formula & symmetry & functional & shear modulus [GPa] & Young's modulus [GPa] & observed \\
\hline
chromium arsenide (Cr$_{3}$As) & #223 & r²SCAN & 79 & 153 & - \\
potassium cadmium arsenide (KCdAs) & #62 & r²SCAN & 23 & 58 & - \\
cobalt palladium selenide (CoPd$_{3}$Se$_{4}$) & #84 & r²SCAN & 22 & 61 & - \\
Mn$_{6}$ZnGeN$_{2}$ & #59 & r²SCAN & 65 & 158 & - \\
LaYCo2C2 & P-4m2 & r²SCAN & 50 & 133 & - \\
magnesium iron zinc germanide (Mg$_{2}$FeZnGe$_{2}$) & #129 & r²SCAN & 40 & 102 & - \\
YMgRh$_{2}$IrZn & #36 & r²SCAN & 37 & 102 & - \\
cobalt hydride (Co$_{4}$H) & #221 & r²SCAN & 115 & 291 & - \\
nickel iridium antimonide (Ni$_{3}$IrSb$_{8}$) & #10 & r²SCAN & 51 & 132 & - \\
manganese molybdenum fluoride (Mn$_{2}$MoF$_{7}$) & #9 & r2SCAN+U & 18 & 50 & - \\
NbNi2Pd9 & P-3m1 & r²SCAN & 63 & 170 & - \\
K3Ta2TcO8F & Cmmm & r²SCAN & 105 & 262 & - \\
LiCa6Ni5N6 & P2/m & r²SCAN & 53 & 136 & - \\
NaSr3Nb6W3Te3O36 & P-3m1 & r²SCAN & 82.8 & 186 & - \\
magnesium manganese vanadium oxide (Mg$_{3}$MnVO$_{5}$) & #8 & r2SCAN+U & 112 & 275 & - \\
P$_{8}$Se$_{3}$S$_{17}$ & #5 & r²SCAN & 9 & 21 & - \\
scandium magnesium tungsten silicide (ScMg$_{3}$W$_{6}$Si$_{8}$) & #1 & PBEsol & 83 & 216 & - \\
Li5Fe4Co2As6 & P2 & r²SCAN & 29 & 70 & - \\
scandium titanium osmium oxide (ScTiOsO$_{6}$) & #150 & r2SCAN+U & 85 & 222 & - \\
hexagonal Mn$_{5}$Si$_{3}$ & #193 & r²SCAN & 88 & 219 & - \\
manganese platinum sulfide (Mn$_{5}$Pt$_{2}$S$_{12}$) & #141 & r²SCAN & 26 & 68 & - \\
Sc-Co-Sn compound ScCo$_{2}$Sn & #139 & r²SCAN & 85 & 208 & - \\
KFe2P4 & I4/mmm & r²SCAN & 65 & 158 & - \\
Ni-Zn-Sn compound Ni$_{6}$ZnSn & #187 & r²SCAN & 75 & 198 & - \\
Pr-Th compound PrTh$_{3}$ & #221 & r²SCAN & 32 & 79 & - \\
cobalt palladium telluride (CoPd$_{5}$Te$_{4}$) & #5 & r²SCAN & 32 & 85 & - \\
V3Si2O5(OH)4 & P31m & r2SCAN+U & 28 & 73 & - \\
TeS2 & C2 & r2SCAN+rVV10 & 11 & 27 & - \\
copper titanium osmium oxide (Cu$_{3}$Ti$_{2}$Os$_{2}$O$_{12}$) & #201 & r2SCAN+U & 113 & 293 & - \\
tetragonal BaTiN2 & P4/nmm & r²SCAN & 49 & 129 & - \\
GeS$_{2}$ & #63 & r²SCAN & 35 & 86 & GeS2 (amorphous): shear modulus = 6.06 GPa (glass, listed for glass transition range), Young's modulus = 20 GPa \\
K3Mg3Mn2Zn7SbP8 & Cm & r²SCAN & 33 & 81 & - \\